Calculated properties

1. monoclinic intermetallic CaPd3ZnAl (#10), on the lattice of CaNi3ZnAl: r2SCAN meta-GGA (remark: without LO-TO splitting) highest-frequency Γ mode without LO–TO splitting 426 1/cm
2. ScInN2 (P-4m2), -1.5% uniaxial strain along [001]: r2SCAN meta-GGA lattice parameter a 3.536 Å, c-axis length 4.807 Å, D_calc 5.188 g/cc, average nearest-neighbor distance ⟨dNN⟩ 2.121 Å, shortest N–neighbor distance in the first coordination shell 2.104 Å, maximum distance from N to its first-shell neighbors 2.172 Å
3. KLiI2 (Cmcm): r2SCAN meta-GGA maximum zone-centre vibrational frequency of the computational cell 318.6 1/cm
4. trigonal AuAgCl6 (gold silver chloride) (#149), +2.25% shear strain between [0001] and [1-100]: MACE-MPA-0 (machine-learned potential) strain energy per atom 0.230 meV atom⁻¹, shear stress 0.133 GPa
5. HfIrGa (F-43m): LAK volume per atom 19.8 Å3/atom
6. orthorhombic VTi3Si2Ge2 (#47): r2SCAN meta-GGA density of electronic states g(E) within roughly 0.2 eV on either side of the Fermi level 0.593 states/eV per atom
7. tetragonal intermetallic Sr4NiAu (#123): r2SCAN+rVV10 density of electronic states g(E) within roughly 0.2 eV on either side of the Fermi level 0.648 states/eV per atom
8. monoclinic TiWGe2Si2 (#5): PBEsol+DMFT highest long-lived on-site d-electron moment in the paramagnetic (PM) phase 0.073 Bohr magnetons, largest instantaneous d-shell magnetic moment 1.631 Bohr magnetons, quasiparticle mass enhancement factor m*/mb 1.062